First-principles data

Q: What does DFT (LDA) give for the (110) surface of RhNiZn2 [Fm-3m] (8.2 Å film) (remark: doubtful: it includes the strain energy of another functional's geometry)?
A: The surface energy is 2.0 J m⁻².

Q: What does r²SCAN+rVV10 give for a free-standing 2D crystal of Cu2MoSe4 [I-42m] (1 layer thick)?
A: The formation enthalpy is -0.3 eV atom⁻¹.

Task: estimate the DFT-HSE06 result for cadmium substituting for aluminum (site 1 of 2) in RuNiCu2Al4 [Amm2] (1 in every 16 substituted).
Answer: DOS near EF (about ±0.4 eV) 0.222 states/eV per atom

Task: estimate the PET-OMat-S+D3(BJ) (machine-learned potential) result for Ga8SeS7 [Cm].
Answer: bulk modulus B 36 GPa